According to MACE-MPA-0 (machine-learned potential), tetragonal Na2LaNdO4 in I-4m2, #119 (+3% strain along the [110] axis, no transverse cell relaxation) has an elastic strain energy of 8.022 meV/atom and a stress along the uniaxial loading direction (positive for tension) of 5.157 GPa.
According to GFN1-xTB (tight binding), monoclinic Ti4CN3 in C2/m, #12 (biaxial ε_∥ = -1.2%, (001) plane) has an elastic strain energy of 3.140 meV/atom and an average of the two in-plane principal stresses (tension taken as positive) of -5.082 GPa.